Simulation summary

| formula | symmetry | method | ΔH_f [eV/atom] | expt. |
|---|---|---|---|---|
| monoclinic Ba8In2Ga | C2/m | r2SCAN | -0.34 | - |
| Ba4GaSi3 | Pmm2 | r2SCAN | -0.51 | - |
| triclinic CaBi2B4O10 | P-1 | r2SCAN | -2.38 | - |
| triclinic Ag5HgCl12 | P-1 | r2SCAN+rVV10 | -0.60 | - |
| monoclinic KSrPTe4 | P2_1/m | r2SCAN+rVV10 | -0.80 | - |
| monoclinic Sr3Ag2Sb4 | C2/m | r2SCAN+rVV10 | -0.76 | - |
| orthorhombic BaLaPdS3 | Cmcm | r2SCAN+rVV10 | -1.88 | - |
| trigonal Ca3ScAl8 | P3m1 | r2SCAN | -0.36 | - |
| monoclinic CaGeS2 | P2_1/m | r2SCAN+rVV10 | -1.31 | - |
| tetragonal Sc4ZrRu5 | P4/mmm | r2SCAN | -0.62 | - |
| cubic Cr3Al | Fm-3m | r2SCAN | -0.11 | - |
| cubic Ti6Ni7Al16 | Fm-3m | r2SCAN | -0.60 | - |
| monoclinic Cr4OF11 | P2 | r2SCAN+U | -2.89 | - |
| C2H6FeO6 | P21/c | r2SCAN+U+rVV10 | -1.10 | - |
| SrCo4In2Ge4 | I-42m | r2SCAN | -0.22 | - |
| orthorhombic C5H9N3 | P2_12_12_1 | r2SCAN+rVV10 | -0.12 | - |
| La2Nb3Si4 | P21/c | r2SCAN | -0.70 | - |
| tetragonal SbPCl4F6 | P4/n | r2SCAN+rVV10 | -1.89 | - |
| HfTiBiAs | P-6m2 | r2SCAN | -0.70 | - |
| cubic Zr6Sn2C | Fm-3m | r2SCAN | -0.53 | - |
| triclinic CaICl2 | P-1 | r2SCAN+rVV10 | -2.02 | - |
| orthorhombic Ag7Au3In2 | Cmmm | r2SCAN | -0.02 | - |
| tetragonal PaCo2Ni | P4/mmm | r2SCAN | -0.21 | - |
| tetragonal Ru2WSi | P4/mmm | r2SCAN | -0.36 | - |
| tetragonal Ba2CaAu4Ge3 | P-4m2 | r2SCAN | -0.61 | - |
| orthorhombic Ca4PdZn3 | Pmm2 | r2SCAN | -0.39 | - |
| ε-tricopper antimonide | - | r2SCAN | 0.10 | Cu3Sb (phase not stated): formation enthalpy = -2.5 kcal/mol, or -0.0271 eV/atom (298 K) |
| monoclinic Li2Tl(CO3)(PO4) | P2_1/m | r2SCAN | -1.86 | - |
| rhombohedral Mg4NiPt2 | R-3m | r2SCAN | -0.59 | - |
| monoclinic CsRbK2V2O7 | C2/m | r2SCAN | -2.44 | - |
| hexagonal Zr2Mn4P3 | P-62m | r2SCAN | -0.91 | - |
| Sr2Pt4GaGe3 | P-4m2 | r2SCAN | -0.88 | - |